| formula | space group | method | result | measured |
|---|---|---|---|---|
| V2C | P-3m1 | DFT (r2SCAN) | density 5.86 g/cm³; energy above competing phases 12 meV/atom; cohesive energy 6.21 eV/atom; states at Fermi level 0.35 per eV per atom | density 5.75 g/cm³ (Mo2C type, x-ray) |
| PdNiTe | Pnma | r2SCAN+rVV10 | density 9.89 g/cm³; energy above competing phases 8 meV/atom; cohesive energy 4.21 eV/atom; states at Fermi level 0.48 per eV per atom | - |
| Nb2NiTe2O10 | P-1 | r2SCAN+U | density 5.73 g/cm³; energy above competing phases 10 meV/atom | - |
| PtTaSi | Pnma | DFT (r2SCAN) | density 14.84 g/cm³; energy above competing phases -33 meV/atom; cohesive energy 6.82 eV/atom; states at Fermi level 0.49 per eV per atom | - |
| FeSi-type RuSi | P213 | r2SCAN+rVV10 | density 8.29 g/cm³; energy above competing phases -77 meV/atom; cohesive energy 6.41 eV/atom | density 8.25 g/cm³ (FeSi type) |
| Ni13Co3 | Im-3m | r2SCAN+rVV10 | density 9.33 g/cm³; energy above competing phases 20 meV/atom; cohesive energy 4.92 eV/atom; states at Fermi level 1.19 per eV per atom | - |
| KSb | P21/c | DFT (r2SCAN) | density 3.46 g/cm³; energy above competing phases -40 meV/atom; cohesive energy 2.28 eV/atom | density 3.52 g/cm³ (X-ray) |
| SrGaTaO5 | C2/c | DFT (r2SCAN) | density 6.36 g/cm³; energy above competing phases -5 meV/atom; cohesive energy 6.30 eV/atom | - |
| BeLiAs | P4/nmm | rev-vdW-DF2 | density 3.51 g/cm³; energy above competing phases -100 meV/atom | density 3.41 g/cm³ (ZrSiS type, single crystal) |
| Ga5PdPa | P4/mmm | DFT (r2SCAN) | density 8.82 g/cm³; energy above competing phases -32 meV/atom; cohesive energy 3.98 eV/atom; states at Fermi level 0.34 per eV per atom | - |
| Cd4Y | I4/m | r2SCAN+rVV10 | density 7.93 g/cm³; energy above competing phases 70 meV/atom; cohesive energy 2.14 eV/atom; states at Fermi level 0.30 per eV per atom | - |
| double perovskite TaScCa2O6 | - | DFT (r2SCAN) | density 5.48 g/cm³; energy above competing phases -31 meV/atom; cohesive energy 6.82 eV/atom | - |
| CoLaPO | P4/nmm | DFT (r2SCAN) | density 6.22 g/cm³; energy above competing phases -55 meV/atom; cohesive energy 5.82 eV/atom; states at Fermi level 0.22 per eV per atom | - |
| Al2GeO4(OH)2 | C2/c | DFT (r2SCAN) | density 3.81 g/cm³; energy above competing phases 7 meV/atom; cohesive energy 5.28 eV/atom | - |
| RbTlO2 | R-3m | DFT (r2SCAN) | density 7.94 g/cm³; energy above competing phases -65 meV/atom; cohesive energy 3.25 eV/atom | - |
| MgSnAsP | Cc | DFT (r2SCAN) | density 3.93 g/cm³; energy above competing phases 2 meV/atom; cohesive energy 3.22 eV/atom | - |